## the gas-phase reaction HiPr-amd → CH3CH(CH3)NHC(CH3)NH + CH3CHCH2, HiPr-amd: N,N'-diisopropylacetamidine
r²SCAN+rVV10//PBE0-D3(BJ) results
remark: the same calculation in ωB97M-V missed its lab check on main-group barriers
activation enthalpy at 298 K (one step): 247.8 kJ/mol

## SiMeCl3 adsorbed on bare α-Al2O3(0001), adsorbed as the whole molecule, 0.73 per square nanometre
rev-vdW-DF2//r²SCAN+rVV10 results
remark: not checked against measurements; at best metastable, as a reacted form is lower in r2SCAN+rVV10
adsorption energy (negative if bound): -0.81 eV

## bulk rock-salt TiN, no applied stress
r²SCAN+rVV10 results
remark: not checked against measurements
lattice constant a: 4.222 Å

## gas-phase dipolar dissociation e⁻ + Ir(SiH$_{3}$)(CO)$_{3}$ → Ir(CO)$_{3}$⁻ + SiH$_{3}$⁺ + e⁻
PBE0-D3(BJ)//ωB97X-D3(BJ) results
remark: not checked against measurements
thermochemical threshold energy at 0 K: 8.72 eV

## a-In–Ga–Zn–O with cation ratio In:Ga:Zn = 10:1:1, O atom (neighbours In at 2.11 Å (which has 5 O), In at 2.25 Å (6 O), In at 2.25 Å (5 O), In at 2.30 Å (5 O)), quenched sample no. 4, free of defects
r²SCAN ΔSCF results
remark: not checked against measurements; a learned potential made the glass
core-level O 1s binding-energy shift (relative to its element's mean in the defect-free film): 0.32 eV

## SiOCH, modeled as methylated amorphous SiO$_{2}$ with 2.8 Si-CH$_{3}$ and 1.4 OH per nm², reaction O-H* + TiI4 → O-TiI3* + HI, 1.45 nm² supercell, gas pressure 10 Pa
transition-state theory on HSE06-D3(BJ)//r²SCAN+rVV10 results
remark: not checked against measurements; one patch of a glass that a learned potential made; the slab may have a lower form
log10 of the rate constant of desorption of the gaseous product in s⁻¹ (250 °C): 12.2

## a-In–Ga–Zn–O with cation ratio In:Ga:Zn = 1:3:6, O atom (of a hydroxyl; neighbours Ga at 1.91 Å (which has 5 O), In at 2.23 Å (6 O), Zn at 2.24 Å (6 O); H at 0.994 Å; 0.99 Å from the defect) at interstitial H (charge +1; as a hydroxyl; nearest metals Ga at 2.3 Å, Zn at 2.5 Å, In at 2.6 Å, In at 2.9 Å and Ga at 2.9 Å)
LAK on r²SCAN geometries results
remark: such values missed their lab check; a learned potential made the glass
quadrupole coupling C_Q of ¹⁷O: -5.67 MHz
field-gradient asymmetry η: 0.50

## SrPdIn$_{2}$ (Cmcm), r2SCAN cell and atomic positions, with b > c > a
r²SCAN + spin-orbit coupling results
ballistic conductance per area (across the (001) plane): 0.454 ×10¹⁵ S/m²
ballistic conductance per area (across the (100) plane): 0.386 ×10¹⁵ S/m²
ballistic conductance per area (across the (010) plane): 0.333 ×10¹⁵ S/m²
ballistic conductance per area (across the (110) plane): 0.381 ×10¹⁵ S/m²
ballistic conductance per area (across the (101) plane): 0.405 ×10¹⁵ S/m²
ballistic conductance per area (across the (011) plane): 0.432 ×10¹⁵ S/m²

## gas-phase reaction Cd(NEtMe)2 → CdH(NEtMe) + MeN=CHMe
ωB97M-V//PBE0-D3(BJ) in PySCF results
remark: not checked against measurements
activation enthalpy at 298 K (one step): 167.9 kJ/mol

## bare tetragonal W2N(001), of the β-Mo2N type, etch step Cl2(g) → Cl (on 1 W) + Cl (on 2 W) (Cl2 breaking its Cl-Cl bond), 1.46 nm² slab cell
RPBE//r²SCAN+rVV10 results
remark: not checked against measurements; its electronic state is in doubt; the surface is metastable, as it has a lower form
reaction energy (from the separated reactants to the product): -4.89 eV

## amorphous Si$_{42}$C$_{10}$O$_{64}$ cell representing H-free SiOC with 9 at.% C, reaction Si-O + HF → Si-F + H-O of one molecule with one Si-O bond, at the transition state for one 1.7 Å bond selected for low TS energy, attacked Si coordinated to 3 O and 1 C, leaving O to 2 Si at 125° to that bond
r²SCAN+rVV10 results
remark: the glass is a bond-switching model
imaginary wavenumber with the rest of the glass held still: 428 cm-1
distance from the attacked Si to the leaving O: 1.87 Å
distance from the attacked Si to the molecule's F: 2.05 Å
distance from the molecule's F to the transferred H: 1.11 Å
distance from the leaving O to the transferred H: 1.24 Å

## TaCl$_{4}$_ads → TaCl$_{3}$_ads + Cl_ads on silicon-terminated TaSi$_{2}$(10-12)
harmonic transition-state theory on rev-vdW-DF2 results
remark: this method missed its lab check on barriers
log10 of the forward rate constant in s⁻¹ (200 °C): 12.3
log10 of the forward rate constant in s⁻¹ (300 °C): 12.3
log10 of the forward rate constant in s⁻¹ (400 °C): 12.3